DFT results

r²SCAN predicts that NiNa5O4 [Pbca, no. 61] has a mass per unit volume of 2.82 g/cm³, an energy above the convex hull of competing phases of 60 meV per atom and an E_coh per atom of 3.47 eV per atom.
r²SCAN gives CdZnSbAs [P21/c] a mass per unit volume of 6.44 g/cm³, an energy above the convex hull of competing phases of 46 meV per atom and an E_coh per atom of 2.11 eV per atom.
r²SCAN gives GeB4O8 [C2, no. 5] a mass per unit volume of 3.37 g/cm³, an energy above the convex hull of competing phases of 58 meV per atom and an E_coh per atom of 6.27 eV per atom.
Experiment gives SnS (Pnma) a cohesive energy of 682 kJ/mol (heats of formation). Experiment gives SnS (herzenbergite, Pnma) a density of 5.2 g/cm³ (from X-ray cell). r2SCAN+rVV10 predicts that tin(II) sulfide [Pca2_1, no. 29] has a mass per unit volume of 4.63 g/cm³ and an E_coh per atom of 3.74 eV per atom.
r2SCAN+U gives AlNiBO4 [Pnma, no. 62] a mass per unit volume of 4.43 g/cm³ and an energy above the convex hull of competing phases of -3 meV per atom.
r²SCAN gives Al2BeSe4 [Fd-3m, no. 227] a mass per unit volume of 4.59 g/cm³, an energy above the convex hull of competing phases of 64 meV per atom and an E_coh per atom of 3.95 eV per atom.
r2SCAN+rVV10 predicts that ordered Mg0.5Zn0.5Sb2 [P2_1/c, no. 14] has a mass per unit volume of 4.87 g/cm³, an energy above the convex hull of competing phases of 55 meV per atom and an E_coh per atom of 2.56 eV per atom.
r²SCAN gives CoReY [Imma, no. 74] a mass per unit volume of 10.70 g/cm³, an E_coh per atom of 5.57 eV per atom and a Fermi-level density of states of 0.84 per eV per atom.